Simulation summary

We ran r²SCAN+rVV10 on Ba2GeS (space group Pnma, No. 62) and found that its spin polarization of the current (negative for minority spin) is 0.0 %, its vF (rms) is 2.89 10⁵ m/s, its lowest intraband plasma frequency over all polarization directions is 0.35 eV, its ρλ product is 256.1 10⁻¹⁶ Ω m², its ρ0λ along the optimal transport axis is 135.2 10⁻¹⁶ Ω m² and its ρλ along the worst axis is 823.5 10⁻¹⁶ Ω m².
When Ca2MnZnSb2F2 (space group Pccm, No. 49) is calculated with HSE06, the computed min. direct gap is 1.42 eV.